A Zr–Si defect pair (Zr_Hf–Si_Hf) in ferroelectric orthorhombic hafnia (charge -1, spin 1/2, about C1 symmetry, nucleus: O with 3 Hf at 2.08 to 2.14 Å, 2.61 Å from the atom with the most spin) was studied in HSE06 (remark: the electron may be partly the host's own), where its isotropic hyperfine parameter a for ¹⁷O equals -48.5 MHz, its anisotropic ¹⁷O hyperfine coupling constant b (A∥ = a + 2b) equals -5.05 MHz, its quadrupolar coupling constant χ of oxygen-17 equals -1.26 MHz, its EFG asymmetry parameter η equals 0.56, its atomic spin population (Voronoi partitioning) equals 0.051 electrons and its site-projected net spin of s character (PAW sphere) equals 0.005 electrons.
Within HSE06, P on Si's site next to interstitial C in 4H-SiC in P63mc (in its lowest form at each charge) (remark: not checked against measurements) is found to have an Ω_rel for q = -1 with E_F at the valence-band maximum of 10.1 Å^3, a relaxation volume at charge -1, Fermi level at the bottom of the conduction band of 9.7 Å^3, a dΔE_f/dε for (001) in-plane biaxial strain (positive in tension), q = -1, ε_F = 0 at the VBM of -340 meV/%, a dE_f/dε for uniaxial stress ∥ [100] (ε > 0 in tension, q = -1, E_F = E_VBM, min. over orientations) of -234 meV/% and an upper limit over orientations of the formation energy vs. tensile strain slope, uniaxial stress along [100], charge -1, Fermi energy at the valence band edge of 64 meV/%.
The ligand transfer F* + In(CH3)3 → CH3* + InF(CH3)2, which hands CH3 to a top Zr atom (originally bonded to 6 F) on (100) crystal plane of beta-phase ZrF4, as a surface (1.54 nm² cell) was studied in rev-vdW-DF2//r²SCAN+rVV10 (remark: r2SCAN+rVV10 missed its lab check on barriers; a lower path may exist), where its energy barrier from the adsorbed state equals 0.29 eV, its saddle-point energy relative to the separated reactants equals -0.56 eV and its backward barrier from the adsorbed product state equals 0.09 eV.
Within ωB97M-V//ωB97X-D3(BJ), the protonolysis reaction Sc(CH3O)Br2(g) + CH3OH(g) → Sc(CH3O)2Br(g) + HBr(g) (remark: this method missed its lab check on transition metals' reaction enthalpies) is found to have a 298 K reaction enthalpy of 28.0 kJ mol⁻¹, a reaction Gibbs free energy (T = 100 °C, p = 1 bar) of 31.6 kJ mol⁻¹, a reaction Gibbs free energy (T = 200 °C, p = 1 bar) of 32.9 kJ mol⁻¹, a reaction Gibbs free energy (T = 300 °C, p = 1 bar) of 34.2 kJ mol⁻¹ and a reaction Gibbs free energy (T = 400 °C, p = 1 bar) of 35.4 kJ mol⁻¹.
Within optB88-vdW//rev-vdW-DF2, CHCCCH* → 2 CHC* on Rh(100) (remark: not checked against measurements) is found to have a surface reaction energy ΔE, each adsorbate in its own cell of -0.21 eV.
A C–C defect pair (C_O–C_O) in α-aluminum oxide (charge -1, spin 1/2, about C1 symmetry, nucleus: O with 4 Al at 1.87 to 1.93 Å, 2.81 Å from the atom with the most spin) was studied in HSE06, where its spin-up minus spin-down p occupation in the atom's PAW sphere equals 0.011 electrons.
The reaction H2O(g) → OH* + H* (dissociative adsorption; OH goes to the In atom and H to the P atom) at two top atoms that face each other across a trough (bare In and bare P) on bare InP (110) surface (1.47 nm² cell) was studied in rev-vdW-DF2//r²SCAN+rVV10 (remark: not checked against measurements), where its adsorption energy E_ads of the reactant (negative = exothermic) equals -0.85 eV and its reaction energy ΔE_r with respect to the isolated reactants equals -0.18 eV.
one Ga-for-Sc substitution 2.6 Å deep in ScSi(010) with Sc termination (axes c < a < b) was studied in r²SCAN+rVV10 on rescaled rev-vdW-DF2 geometries (remark: the same calculation in rev-vdW-DF2 missed its lab check on pure metals; run without spin, though it may be magnetic), where its substitutional impurity formation energy (μ_Ga set by gaseous GaH3 minus 3/2 H2, μ_Sc by bulk solid Sc) equals 1.55 eV.